Simulation summary

[r2SCAN+rVV10] melt-quenched amorphous S-Sb (38 at.% Sb, balance S): ⟨Z*⟩ of S = -1.81 e, ⟨Z*⟩ of Sb = 2.95 e